{"compound": "AsB₃NP", "space_group": "P3m1, #156", "method": "PET-MAD-S 1.6 (machine-learned potential)", "lowest zone-center optical phonon frequency (negative if imaginary) [cm⁻¹]": 162.6}